Simulation summary

| crystal | symmetry | case | method | remark | result |
|---|---|---|---|---|---|
| Ni2In3 | P-3m1 | Re substituting for Ni, 1 in 12 | PET-OMat-S (machine-learned potential) | - | ΔE_sub 2.2 eV |
| (010) K2 Ni3 S4 surface | Fddd, No. 70 | 5.0-Å-thick slab | r2SCAN | - | conduction band minimum below the vacuum level 3.3 eV |
| C5 Hf6 | R-3m, No. 166 | neutral Vac_{Hf} (site 2 of 3), 33-atom cell, C-rich growth conditions | GAM | doubtful: it includes the strain energy of another functional's geometry | ΔEf 2.8 eV |
| Ge1 Pd3 Sr2 | R-3m, No. 166 | neutral Pd_{Ge}, periodic cell with 24 atoms | HSE06 | - | density of electronic states g(E) within roughly 0.4 eV on either side of the Fermi level 0.269 states/eV per atom |
| Ge2 Hf3 | P4/mbm, No. 127 | Ti_{Ge}, 1 of 12 replaced | r2SCAN | - | ΔE_sub 2.7 eV |
| Hf1 O2 Ti5 Zr2 | I4/mmm, No. 139 | - | MACE-MPA-0 (machine-learned potential) | - | enthalpy of formation -1.1 eV atom⁻¹ |
| (110) Cu1 Ni3 surface | P4/mmm, No. 123 | 3.5-Å-thick slab | r²SCAN+SOC | - | E_surf 2.3 J m⁻² |
| TiPd2 | I4/mmm | - | optPBE-vdW | - | density of electronic states g(E) within roughly 0.4 eV on either side of the Fermi level 0.667 states/eV per atom |
| Cd1 Hg5 S6 | P1, No. 1 | neutral Hg_{S} (next to 2 Hg), 24-site supercell, all Δμ = 0 relative to the elemental phases | MACE-MPA-0+D3(BJ) (machine-learned potential) | - | ΔEf 1.3 eV |
| ordered InAs₀.₄Sb₀.₆ | Cm, No. 8 | - | HSE06 | - | calculated HOMO-LUMO energy gap ΔEHL 0.170 eV |
| (100) Be1 S2 Zn1 surface | Pna2₁, No. 33 | 15.5-Å-thick slab | WC | - | ionisation energy 6.3 eV |
| Al5P2AsSb2 | Imm2 | (100) surface, 8.2 Å film | r2SCAN | - | ionisation energy 5.5 eV |
| Ga3 In5 Se5 Te3 | P1, No. 1 | neutral Vac_{Se} (site 2 of 5), 32-site supercell, all Δμ = 0 relative to the elemental phases | r²SCAN+D3(BJ) | - | ΔEf 2.8 eV |
| Pt1 Te1 | R-3m, No. 166 | Nb_{Pt}, 1 of 14 replaced | r2SCAN | doubtful: it includes the strain energy of another functional's geometry | ΔE_sub 0.2 eV |
| Ag2 Fr2 Hf1 Se4 | C2, No. 5 | Hg_{Ag} (site 1 of 2), 1 of 8 replaced | PBEsol | doubtful: the moment doesn't fit the electron count, so bands are partly filled on this k-mesh | cell spin magnetic moment 0.502 μ_B; maximum site-projected spin moment 0.104 μ_B |
| Al4 C5 Zr2 | R-3m, No. 166 | Mo_{Zr}, 1 of 6 replaced | r2SCAN | - | density of electronic states g(E) within roughly 0.4 eV on either side of the Fermi level 0.187 states/eV per atom |